compound, space group, functional, remark, result
Br5 Na1 Tl4, Immm, r2SCAN+rVV10 shifted to the HSE06 gap, -, refractive index at 589 nm (along a) 2.20; refractive index at 589 nm (along b) 2.27; refractive index at 589 nm (along c) 2.27
Ag3 K3 S8 Ta2, C2/c, r2SCAN+rVV10, -, electron effective mass 3.90 m_e
Ca1 Fe1 La2 Mg1, P4/mmm, r2SCAN, "With all its spins parallel, the crystal lies 14 meV per spin above this order in r2SCAN, which is far less than in the model. So its spins don't follow the model, and none of these values can be relied on", Neel temperature 257 K; mean field temperature 326 K; Curie Weiss temperature 33 K; magnon bandwidth 191 meV; fastest magnon speed 87 km/s; slowest magnon speed 56 km/s
Nb1 Ta14 Zr1, Cmmm, r2SCAN, -, states at Fermi level with spin-orbit coupling 1.38 per eV per atom; cohesive energy with spin-orbit coupling 7.28 eV/atom